Simulation summary

Within ωB97M-V/SMD//B3LYP-D4 with 12 explicit outer waters, the cathodic half-reaction [SbOF$_4$(OH)]²⁻ + 2 H⁺ + 2 e⁻ → [SbF$_4$(OH)]²⁻ + H$_2$O in aqueous medium (remark: the method's mean absolute error on like measurements is 0.19 V) is found to have a standard potential E° vs. SHE of 0.63 V.
the gas-phase abstraction SiH(CH3)3 + Cl → SiH(CH2)(CH3)2 + HCl was studied in transition-state theory with Eckart tunneling on r2SCAN-D4//ωB97X-D3(BJ), where its common logarithm of the high-pressure limiting rate coefficient in cm³ molecule⁻¹ s⁻¹ at 100 °C equals -9.3, its common logarithm of the high-pressure limiting rate coefficient in cm³ molecule⁻¹ s⁻¹ at 200 °C equals -9.3, its common logarithm of the high-pressure limiting rate coefficient in cm³ molecule⁻¹ s⁻¹ at 300 °C equals -9.3 and its common logarithm of the high-pressure limiting rate coefficient in cm³ molecule⁻¹ s⁻¹ at 400 °C equals -9.3.
A Ga atom (bonded to 4 O; 3.18 Å from the defect) at an O vacancy (charge 0; the missing O was bonded to 2 Ga and 1 Zn; nearest metals Ga at 0.9 Å, Ga at 2.0 Å, Zn at 2.2 Å, Zn at 2.9 Å and Ga at 3.2 Å) in amorphous mixed oxide of indium, gallium and zinc in the atomic proportions 2:3:1 was studied in r²SCAN (remark: not checked against measurements; a learned potential made the glass; includes a lasting rearrangement of the glass; with the core hole its sign may differ), where its Ga 1s binding energy shift in the initial-state approximation, relative to the Ga mean in the pristine film equals 0.33 eV and its Ga 1s binding energy shift in the initial-state approximation, relative to the same atom without the defect equals 0.07 eV.
Within PBEsol, the band of the Si-O stretch of O bonded to Hf and Si (mixed with the symmetric Hf-O stretch of O bonded to Hf and Si; the highest in wavenumber of 3 such; one mode per cell) at the reacting site after the step O-H* + (O)2HfCl2* → (O)3HfCl* + HCl (earlier: HfCl4 binds at O-H and loses Cl as HCl, then the grafted group loses Cl as HCl to another O-H) on amorphous SiO$_2$ surface with 4.1 OH groups per nm² (supercell cross-section 1.5 nm²) (remark: not checked against measurements; one small patch, and a learned potential made the glass; the product may have lower forms) is found to have an out-of-plane IR intensity per cell of 360 km/mol.
Within r²SCAN, Hf in #194 (under uniaxial tension along [2$\bar{1}$$\bar{1}$0], all other stress components relaxed) is found to have a lowest phonon frequency at 6.2% tensile strain (small-supercell wavevectors, translational modes excluded, negative if imaginary) of 0.93 THz.
ZnTe (F-43m) with As on 3.12% of the Te sites (5.6×10²⁰ cm⁻³) (periodic array of neutral dopants, at the undoped r2SCAN+rVV10 lattice, no spin-orbit coupling) was studied in r²SCAN (remark: not checked against measurements), where its energy separation of the L valley from the lowest conduction band minimum in the undoped crystal equals 0.355 eV and its dopant-induced change in the L-valley offset from the conduction band edge equals 0.021 eV.
Ir on Ga's site in zinc-blende GaAs in F-43m (net spin 2 μB at charge 0 and 3 μB at charge -1) was studied in HSE06 (remark: the spin is unsure; from an extrapolated curve; such barriers missed their lab check, and real ones can be far lower), where its classical barrier for hole capture at charge state -1 (configuration-coordinate diagram) equals 0.93 eV.
Within rev-vdW-DF2, CH$_3$O on the DMBD-covered Ru(0001) surface (1.3 DMBD nm⁻²) (1.59 nm² cell, dmbd: 2,3-dimethylbutadiene) (remark: this method missed its lab check on clean surfaces; the clean surface's cell may differ in width) is found to have a change in adsorbate binding energy from the clean surface (positive = weakened, negative = strengthened) of 0.10 eV.
Within r2SCAN+rVV10 on rescaled PBEsol geometries, the step along [1-210] (that of faces tilted towards (10-10)) on the (10-11) surface of Co in P63/mmc (unreconstructed, terrace ending in a close pair of planes, one layer high, from the vicinal (40-43) surface with terraces 17.0 Å wide, second lowest-energy edge termination in PBEsol, whose least coordinated atom is Co with 6 neighbours) (remark: this method missed its lab check; a single point with large forces left, so relaxing it would change the energy; depends on the convention for the terraces' area, here their perpendicular projection) is found to have an E$_{step}$ per period along the step of 416 meV and a ledge energy per unit length of 168.9 meV/Å.
A Si atom (in C4H12NSi; bonded to N and 2 C, and to C of the surface) of reacted SiMe3(NMe2) (split into C4H12NSi (on C) and CH3 (on C)) on diamond(100)-2×1, clean, symmetric-dimer model (adsorbate coverage of 0.99 per nm²) was studied in r2SCAN ΔSCF on r2SCAN+rVV10 geometries (remark: its lab check passed, but had no case like this; other products may be lower), where its binding energy E$_b$ of the silicon 2p3/2 level with respect to the vacuum level of the surface without adsorbates (calibrated to one measured line) equals 106.39 eV.
Within r2SCAN on HSE06 geometries, a nearest-neighbor C$_{Si}$–Si$_{C}$ pair in 4H-SiC (4H polytype, charge +1, spin 1/2, on the hexagonal site of C and the quasi-cubic site of Si, about Cs symmetry, nucleus: Si with 4 C at 1.88 to 1.90 Å, 4.84 Å from the atom with the most spin, mean of 2 alike) is found to have a spin-up minus spin-down electron count in the atom's Voronoi cell of 0.016 electrons.
The reaction S-S + H2O → S-OH + H-S of one molecule with one S-S bond in a-GeS$_2$ (at one 2.02 Å bond picked as typical, with the attacked S bonded to 1 S and 1 Ge, and the leaving S to 1 S and 1 Ge at an angle of 105° to the bond, with the molecule beside it, before it reacts) was studied in r2SCAN+rVV10 (remark: a learned potential made the glass), where its net Bader charge of the sulfur atom under attack equals -0.29 e, its QTAIM charge of the leaving S atom equals -0.30 e, its QTAIM charge of the molecule's O atom equals -1.24 e and its Bader effective charge of the H atom that undergoes transfer equals 0.61 e.
The Pt$_{Zr}$ defect in monoclinic ZrO$_2$ (charge +2, spin 1, about C1 symmetry, nucleus: Pt with 6 O at 1.93 to 1.98 Å, part of the defect, 1.96 Å from the atom with the most spin) was studied in DD-PBE0 on HSE06 geometries (remark: transition-metal guests' couplings missed their lab check; a lower, rearranged state exists; much of the isotropic part may be the PAW potential's error; the orbital term is left out, and may be large), where its ¹⁹⁵Pt isotropic hyperfine constant equals -526 MHz.
Within LDA, an α-In2Se3-type monolayer of In2SeTe2 (Te-In-Se-In-Te from the bottom) (uniform polarization reversal at fixed lattice) (remark: not checked against measurements; the gap closes away from the polar form, so it's sensitive to the k-mesh) is found to have an E$_b$ for polarization switching of 99.80 meV per 5-atom cell.
oxygen vacancy with incorporated fluorine near the interface between amorphous HfO$_2$ and the amorphous Al$_2$O$_3$ beneath it (0.9 Å into the a-Al$_2$O$_3$ from interface 1) was studied in HSE06 (remark: one site in one model), where its total spin magnetisation in charge state +1 equals 0.00 Bohr magnetons, its shortest bond distance from the F atom, to a neighbouring Al, charge state +1 equals 1.780 angstrom and its IAO atomic charge of F for the defect in charge state +1 equals -0.51 e.
a single In atom adsorbed on Au(111) was studied in transition-state theory on r2SCAN+rVV10 (remark: this method missed its lab check on barriers; only a scale, as the barrier is under 3 kT), where its per-path rate constant for hopping in the lowest-barrier direction at 25 °C equals 9.8e+10 s⁻¹, its per-path rate constant for hopping in the lowest-barrier direction at 100 °C equals 1.6e+11 s⁻¹, its per-path rate constant for hopping in the lowest-barrier direction at 250 °C equals 2.7e+11 s⁻¹ and its per-path rate constant for hopping in the lowest-barrier direction at 400 °C equals 3.7e+11 s⁻¹.
a tetragonal BaTiO$_3$(001) thin film (space group P4mm) with platinum (001) top and bottom electrodes shorted together (17-cation-plane film, BaO-ended, fcc Pt epitaxially strained to the film, abrupt interfaces, one polar domain, outermost cation layer at the top interface 100 % Pb) was studied in LDA on r2SCAN+rVV10 geometries (remark: not checked against measurements), where its Φ$_{Bn}$(P↑) − Φ$_{Bn}$(P↓), averaged over both interfaces equals -0.33 eV and its excess energy of the P↑ state over the P↓ state equals 0.27 J/m2.
Within r2SCAN+rVV10 on rev-vdW-DF2 geometries, an ordered monolayer of the thiol C7H8S (R-SH → RS* + H*, R = benzyl, H* on a surface anion) on bare anatase TiO2(101) (remark: not checked against measurements; a small difference, which magnifies errors; at one density or more, protons moved, so the layer isn't quite the equation's product) is found to have a differential reaction energy per molecule from 2.58 to 3.45 molecules/nm² (negative = favorable) of -1.2 eV and a differential reaction energy per molecule from 3.45 to 5.17 molecules/nm² (negative = favorable) of -0.7 eV.
The reaction O-H* + O-AlMe2* → (O)2AlMe* + CH4 (later ligand exchange; following O-H* + AlMe3 → O-AlMe2* + CH4; the grafted Al is bonded to one O and one OH of the surface) on hydroxylated alpha-Al$_2$O$_3$ (0001) surface with 15.3 bridging OH groups per square nanometre (periodic surface cell, 1.37 nm²) was studied in r2SCAN+rVV10 (remark: not checked against measurements), where its reaction energy to separated products at the most favorable site found equals -1.61 eV.
Within ωB97M-V/C-PCM//B3LYP-D4, SiH$_2$(GeH$_3$)-H + H$_2$O$_2$ + HF in water, oxidation at the Si-H bond (cluster model of SiGe) (stepwise oxidation by 1 molar preassociated etchant with 3 added explicit waters) (remark: this method missed its lab check; the change with temperature is unreliable) is found to have a per-bond log10 TST rate (rate in s⁻¹) for 1 M preassociated etchant at T = 80 °C of -9.6.
wurtzite AlN with Be on 25% of the cation sites and Ti on 25% of the cation sites (stress-free, one quasi-random Al24Be12Ti12N48 cell) was studied in r2SCAN+rVV10, where its mean Be bond length equals 1.778 angstrom and its mean Ti bond length equals 1.922 angstrom.
Within DD-PBE0 on HSE06 geometries, the Ti$_{La}$ defect in A-La$_2$O$_3$ (charge 0, spin 1/2, about Cs symmetry, nucleus: O with 1 Ti at 1.91 Å and 3 La at 2.50 to 2.58 Å, 1.91 Å from the atom with the most spin, mean of 2 alike) is found to have a ¹⁷O Fermi contact term of 3.85 MHz, an anisotropic part b of the ¹⁷O hyperfine interaction (A∥ = a$_{iso}$ + 2b) of -0.97 MHz, an oxygen-17 quadrupole coupling constant (QCC) of -0.16 MHz and a spin-up minus spin-down electron count in the atom's Voronoi cell of -0.001 electrons.
Within rev-vdW-DF2, a CH overlayer on Al-terminated D023-ZrAl$_3$(110) (cell cross-section 1.47 nm^2) (remark: not checked against measurements) is found to have an average formation energy per adsorbate with respect to CH$_4$ and H$_2$ gases, 0.7 adsorbates/nm² of 1.05 eV, an average formation energy per adsorbate with respect to CH$_4$ and H$_2$ gases, 4.1 adsorbates/nm² of 1.31 eV, an average formation energy per adsorbate with respect to CH$_4$ and H$_2$ gases, 6.1 adsorbates/nm² of 1.37 eV and an average formation energy per adsorbate with respect to CH$_4$ and H$_2$ gases, 8.2 adsorbates/nm² of 1.43 eV.
interstitial H near the interface of amorphous Al2O3 on ZnO(11-20) (host a-Al$_2$O$_3$, depth from interface 1: 2.7 Å, bonded neighbors: 1 O at q = +1, 2 Al at q = -1) was studied in r²SCAN (remark: one site in one model; a metastable level in HSE06; not converged with the cell's size; the same calculation in HSE06 missed its lab check), where its 0/-1 CTL relative to the ZnO VBM equals 0.40 eV.
The reaction O-H* + BCl3 → O-BCl2* + HCl (first ligand exchange) on hydroxylated monoclinic HfO$_2$($\bar{1}$11), with 2.3 terminal OH, 2.3 bridging OH and 2.3 H$_2$O per nm² (slab area 1.31 nm² per cell) was studied in RPBE//r2SCAN+rVV10 (remark: not checked against measurements; includes a rearrangement of the surface; other bonds change too), where its adsorption energy prior to reaction (negative values indicate binding) equals -0.72 eV.
an interstitial metal atom, Fe, in a-SiN:H with hydrogen concentration of 20 at.% (charge state 0, ground-state site in each structural model, averaged over models) was studied in PBEsol on r2SCAN geometries (remark: not checked against measurements; the glass is a bond-switching model; the glass settled further in some cells; the guest binds to a flaw of the glass in some cells; this method may prefer other sites), where its solution energy relative to bulk Fe equals 1.95 eV and its insertion energy relative to an isolated Fe atom equals -3.71 eV.
the reaction Ir(C2H4)2(acac)* → Ir(CH3C(O)CC(CH3)O)(C2H4)2* + H* on Ir(211) precovered with 7.7 CO per nm² (1.82 nm² cell, acac: acetylacetonate) was studied in rev-vdW-DF2 (remark: this method missed its lab check on clean surfaces' barriers), where its forward activation barrier from the adsorbed reactant equals 0.72 eV, its transition-state energy referenced to the vapor-phase reactant equals -0.21 eV and its ΔΔE_TS (covered − clean, each vs. gas phase) equals 2.16 eV.
thermal ALD of CuAl on Al/Cu-terminated η2-CuAl(001) (axes b < c < a) from Cu(hfac)2, then AlH(CH3)2 (doses: 10 Pa for 2 s then 100 Pa for 10 s, with 5 s purges, hfac: hexafluoroacetylacetonate) was studied in a mean-field microkinetic model on rev-vdW-DF2 (worse than guessing on published processes) (remark: this model missed its lab check; the precursor already loosens a ligand as it lands; the model has no sink for the precursor's carbon, so any that stays limits growth; some by-products' volatility is assumed; saturation is unsure, as dense layers rebuild the surface; no growth of CuAl, with solid Al2O3 favoured; that may be false, as this functional puts deposition too far uphill; the co-reactant alone keeps depositing its own metal), where its net Al GPC at 100 °C equals 0.00 atoms/nm² and its net Cu GPC at 100 °C equals 0.00 atoms/nm².
Within r2SCAN+rVV10, 2H-WSe2 (P63/mmc) with Cl on 1.56% of the Se sites (5.0×10²⁰ cm⁻³) (bulk layered crystal, periodic array of neutral dopants, at the undoped r2SCAN+rVV10 lattice, site symmetry 3m) (remark: not checked against measurements) is found to have an average Cl nearest-neighbor distance of 2.500 angstrom, an off-centre displacement of chlorine of 0.08 angstrom and a mean bond distance between the atom to be replaced and its first neighbours in the perfect host crystal of 2.533 angstrom.
Within r2SCAN+rVV10//rev-vdW-DF2, SiH$_2$Cl$_2$* → SiHCl$_2$* + H* on Si-terminated PtSi(011) (b < a < c) with 5.1 F nm⁻² preadsorbed (cell cross-section 1.58 nm^2) (remark: the same calculation in rev-vdW-DF2 missed its lab check on clean surfaces' barriers) is found to have a forward activation barrier from the adsorbed reactant of 0.46 eV and an activation barrier for the back reaction starting from separately adsorbed products of 0.58 eV.
O_i point defect near the interface of a-La$_2$O$_3$ on a-SiO$_2$ (amorphous La$_2$O$_3$ layer, 1.8 Å away from interface 1, bonded to 4 lanthanum atom(s) when the charge is +2 and 4 when it is -2) was studied in r²SCAN (remark: one site in one model; includes a wider rearrangement of the stack; the defect moves or rebonds away from this site; not converged with the cell's size; the same calculation in HSE06 missed its lab check), where its effective U for charge state 0 equals 1.16 eV and its effective U for charge state -1 equals -0.83 eV.
The reaction In-O + NH3 → In-NH2 + H-O of one molecule with one In-O bond in a-In$_2$O$_3$ (at one 2.15 Å bond picked for a low product, with the attacked In bonded to 6 O, and the leaving O to 4 In at angles of 95°, 103° and 124° to the bond, in the product) was studied in r2SCAN+rVV10 (remark: a learned potential made the glass; other bonds change too), where its net Bader charge of the indium atom under attack equals 1.92 e, its QTAIM charge of the leaving O atom equals -1.34 e, its QTAIM charge of the molecule's N atom equals -1.44 e and its Bader effective charge of the H atom that undergoes transfer equals 0.64 e.